Calculated properties

Calculations on CoFe (P6̄m2) with GGA-PBEsol (remark: doubtful: it relaxed to a cell whose proportions differ from the given one's by over 8%) yield a density of states within about 0.4 eV of the Fermi energy of 1.851 states/eV per atom, an electron spin polarization in an energy window around EF of 4.82 % and a largest local magnetic moment (spin contribution) of 0.140 μ_B. Measurements on CoFe (Pm-3m) find an ordered moment of 2.9 μB (for Fe). Calculations on ScAgAs₂ (P4/nmm) with r²SCAN yield an a of 3.840 angstrom, a c lattice constant of 10.16 angstrom, a theoretical density of 6.709 g/cm3, an avg. NN distance rNN of 2.765 angstrom and a shortest interatomic distance d_min of 2.715 angstrom. With PET-OMAD-S (machine-learned potential), we obtain for Mg₄Y₃Cu₂ (C2/m) a V/N of 23 A^3/atom. With MS0, we obtain for the (110) surface of AuCu3 (Pmmm) (8.6 Å film) a density of states within about 0.2 eV of the Fermi energy of 0.324 states/eV per atom. Calculations on the (112̄0) surface plane of SrCuP (P6̄m2) (film 18.2 angstroms in thickness) with r2SCAN-L (remark: doubtful: it includes the strain energy of another functional's geometry) yield a surface energy γ of 0.9 J/m^2. Calculations on the (1 0 1) surface plane of Hf₂Au₂In (P4₂/mnm) (film 10.2 angstroms in thickness) with PET-OMat-S (machine-learned potential) yield a surface energy γ of 1.4 J/m^2. With r²SCAN, we obtain for K₄TlInCl₆ (C2/m) a G_VRH of 8.65 GPa, a polycrystalline Young's modulus (Hill) of 22.68 GPa, a K₂TlCl₃–K₂InCl₃ mixing energy (Immm endmembers as reference) of -0.015 meV/atom, a Poisson's ratio νH in the Hill approximation of 0.311, a longitudinal wave velocity of the polycrystalline aggregate of 3.244 km/s and an isotropic aggregate VS of 1.699 km/s. Calculations on RbSr₂TaO₅ (Immm) with MS-PBEl (remark: doubtful: it includes the strain energy of another functional's geometry) yield a formation energy per atom of -2.7 eV per atom. With GGA-PBEsol, we obtain for BaAuAgGe2 (I-4m2) an elastic constant C33 of 111.4 GPa, an elastic constant C44 of 43.39 GPa, a Poisson's ratio νH in the Hill approximation of 0.288, a longitudinal wave velocity of the polycrystalline aggregate of 3.679 km/s, an isotropic aggregate VS of 2.008 km/s and a Debye temperature from elastic wave velocities of 237.7 K. With HSE, we obtain for the (1 1 0) surface plane of WPd₄Au (Pmmm) (film 6.8 angstroms in thickness) a density of states within about 0.2 eV of the Fermi energy of 0.440 states/eV per atom. With r2SCAN+D3(BJ), we obtain for a two-dimensional structure of TiP₂O₆F₂ (P3̄) (2 ML) a calculated band gap of 3.7 eV. Calculations on a neutral Si vacancy in CaSiF6 (R-3) (32-atom cell) with HSE yield a calculated widest band gap in the vicinity of the Fermi level of 5.822 eV, a calculated ε(lowest unoccupied) − ε(highest occupied) of 3.340 eV, a net spin magnetic moment per cell of 4 μ_B and a largest local magnetic moment (spin contribution) of 0.609 μ_B.